{"compound": "C3H7N9O", "space_group": "No. 14", "method": "r²SCAN+rVV10", "distance to the next valence band [eV]": 0.00}
{"compound": "Sr2EuTl3", "space_group": "P4/mmm", "method": "DFT (r2SCAN)", "electrons per atom (filled shells, Tl 6p)": 2.4, "band centre from the Fermi level (filled shells, Tl 6p) [eV]": -1.27}
{"compound": "Y4In5Ga2", "space_group": "P2/m", "method": "DFT (r2SCAN)", "formation energy [eV per atom]": -0.6}
{"compound": "TiPdP", "space_group": "No. 62", "method": "DFT (r2SCAN)", "volume [Å³ per atom]": 14}
{"compound": "CsTiVF6", "space_group": "No. 74", "method": "r²SCAN+U shifted to the HSE06 gap", "refractive index at 589 nm (along a)": 1.77, "refractive index at 589 nm (along b)": 1.69, "refractive index at 589 nm (along c)": 1.94}
{"compound": "Ba2Pt3AgGe4", "space_group": "No. 115", "method": "DFT (r2SCAN)", "electrons per atom (filled shells, Ge 4s)": 1.6, "band centre from the Fermi level (filled shells, Ge 4s) [eV]": -8.56, "electrons per atom (filled shells, Ge 4p)": 3.0, "band centre from the Fermi level (filled shells, Ge 4p) [eV]": -3.09}
{"compound": "RbGeSbTe3", "space_group": "No. 11", "method": "r²SCAN+rVV10", "hole mass (along b) [m_e]": 0.22, "hole mass (along [101]) [m_e]": 0.59, "hole mass (at 14° from [10−1]) [m_e]": 20}
{"compound": "Hf2AlC", "space_group": "R-3m", "method": "DFT (r2SCAN)", "quadrupole coupling size (Al) [MHz]": 19.5, "highest NQR line (Al) [MHz]": 5.84, "field gradient Vzz (C) [×10²¹ V/m²]": 0.15, "field gradient's asymmetry (C)": 0.00}